Calculated properties

transition-state theory on r²SCAN-D4//PBE0-D3(BJ) predicts that the gas-phase reaction InH2(SiH3) → InH + SiH4 (remark: not checked against measurements) has a log10 of the high-pressure rate constant in s⁻¹ (200 °C) of -2.7, a log10 of the high-pressure rate constant in s⁻¹ (300 °C) of -0.2 and a log10 of the high-pressure rate constant in s⁻¹ (400 °C) of 1.6.
r²SCAN ΔSCF on r²SCAN+rVV10 geometries predicts that an N atom (in H4NSi; bonded to 2 H and Si; accepting an H bond from O) of the adsorbed product of the step O-SiH2(NEt2)* + NH3 → O-SiH2(NH2)* + HNEt2 (earlier: SiH2(NEt2)2 binds at O-H and loses NEt2 as HNEt2) on α-cristobalite SiO2(101) with 4.9 single silanols per nm² (coverage 0.61 per nm²) (remark: not checked against measurements; the product may have lower forms) has a core-level N 1s binding-energy shift (relative to N bonded to 3 H in gaseous NH3) of -0.63 eV, an initial-state part of the N 1s shift (relative to N bonded to 3 H in gaseous NH3) of 1.09 eV and a final-state (screening) part of the N 1s shift (relative to N bonded to 3 H in gaseous NH3) of -1.72 eV.